Simulation summary

gas-phase reaction SiH3Me + H2O → SiH2Me(OH) + H2 by r2SCAN-D4//PBE0-D3(BJ) (remark: not checked against measurements; the barrier from the reactants' complex may be much higher) => Δ‡H (one step, 298 K, from separated reactants) 134.2 kJ/mol
low-density amorphous InGaZnO₄ (5.53 g/cm³), Ga atom (bonded to 5 O; to 4 O without the defect; 2.95 Å from the defect) at interstitial H (charge -1; as a hydroxyl; nearest metals Ga at 2.4 Å, In at 2.6 Å, In at 2.7 Å, Ga at 2.7 Å and Ga at 2.9 Å) by r²SCAN (remark: such values missed their lab check; a learned potential made the glass; metals trap two of the electrons, and in HSE06 such forms are almost never as stable as charge +1) => NQCC C_Q for Ga-71 -19.5 MHz, quadrupole asymmetry parameter η 0.76
an isolated pair of neutral Tc and Ru atoms, lowest electronic state found by scalar-relativistic r2SCAN => energy of the next electron configuration found above the lowest at 0.8 Å separation 0.62 eV, energy of the next electron configuration found above the lowest at 0.9 Å separation 0.40 eV, energy of the next electron configuration found above the lowest at 1 Å separation 0.03 eV, energy of the next electron configuration found above the lowest at 1.1 Å separation 0.14 eV, energy of the next electron configuration found above the lowest at 1.2 Å separation 0.32 eV, energy of the next electron configuration found above the lowest at 1.3 Å separation 0.11 eV
bare Pt(111), reaction AcOH → C2H3O2* + H* (by C-H scission; AcOH = acetic acid), 1.07 nm² cell, gas at 10 Pa by transition-state theory on r2SCAN+rVV10 (remark: this method missed its lab check on sticking probabilities; assumes that the H is carried off; its electronic state is in doubt; with estimated vibrations) => log10 of the net rate per site in s⁻¹ at 150 °C, ignoring competing reactions -0.7, log10 of the net rate per site in s⁻¹ at 250 °C, ignoring competing reactions -0.6, log10 of the net rate per site in s⁻¹ at 350 °C, ignoring competing reactions -0.4, log10 of the net rate per site in s⁻¹ at 450 °C, ignoring competing reactions -0.3
NiAl [Pm-3m], Na on Al's site, rich limits set by the pure elements or spontaneous vacancies, ignoring other compounds by PBEsol on r2SCAN geometries (remark: not checked against measurements) => solution energy of Na under Ni-rich conditions, relative to bulk Na 1.70 eV, solution energy of Na under Al-rich conditions, relative to bulk Na 2.82 eV
the gas-phase reaction AlH2Br → AlHBr + H by PBE0-D3(BJ) (remark: not checked against measurements) => bond-breaking enthalpy at 298 K 327.4 kJ/mol, reaction entropy change at 298 K, 1 bar 120 J/(mol K)
hexagonal La2O3 [P-3m1], W on La's site by G₀W₀@r2SCAN + r2SCAN relaxation energies (remark: spin-orbit coupling matters here, and is left out; less sure for a partly filled d or f shell; r2SCAN misplaces the host's 4f levels; the host's gap may be too narrow; not converged with the cell's size; not checked against measurements) => triple donor level (2+/3+) above E_v 3.33 eV, transition level (0/2+) above E_v 3.70 eV
an O vacancy with added Cl near the interface of amorphous Al2O3 on amorphous InGa3Zn2O8, 0.7 Å into the amorphous Al2O3 from interface 1 by HSE06 (remark: one site in one model) => total spin moment in charge state +1 0.00 μ_B, shortest bond length of the Cl atom, to Al, charge state +1 2.192 Å, atomic charge of Cl in the intrinsic atomic orbital basis, charge state +1 -0.09 e
gas-phase reaction BH2Br → BH + HBr by r2SCAN-D4//PBE0-D3(BJ) (remark: not checked against measurements; the program warned about an electronic state) => reaction enthalpy at 298 K 452.5 kJ/mol
aqueous Si–O hydrolysis (cluster: Si(OH)₃-OSi(OH)₃, model for: SiO₂, reagent: H2O, assisting species: HF), 3 further explicit waters, etchant at 1 mol/L, associative path by ωB97M-V/SMD//B3LYP-D4 (remark: this method missed its lab check) => electronic complexation energy (reactant complex minus separated reactants) -64.5 kJ/mol, electronic energy of the first saddle point (Si–O bond making with 2 H transfers) relative to the separated-reactant asymptote 17.8 kJ/mol, electronic energy change on forming the intermediate adduct from the isolated reactants -5.5 kJ/mol, TS2 electronic energy referenced to the free reactants (Si-O bond-breaking step involving 2 H transfers) 9.3 kJ/mol, E_elec(PC) rel. to isolated reactants -42.5 kJ/mol
vacancy-compensated Mg-doped HfO₂ in the antipolar Pbca structure, 3.12% Mg on cation sites, 1.56% V_O on O sites, clamped to the polar phase's (001) plane at +3% biaxial strain, in its own lowest orientation, one quasi-random Hf31MgO63 cell by PBEsol (remark: not checked against measurements) => shortest pseudocubic lattice parameter 4.878 Å, intermediate axis length of the pseudocubic unit cell 5.166 Å, maximum pseudocubic lattice parameter 5.377 Å
free pair of neutral selenium and bismuth atoms, lowest electronic state found, the interaction energy over the bare nuclei's repulsion by scalar-relativistic r2SCAN (remark: not checked against measurements; lacks spin-orbit coupling, which matters here) => ratio of the interatomic potential to the unscreened nuclear Coulomb repulsion at 1.8 Å 0.000252, ratio of the interatomic potential to the unscreened nuclear Coulomb repulsion at 2 Å -2.39e-06, ratio of the interatomic potential to the unscreened nuclear Coulomb repulsion at 2.2 Å -0.000127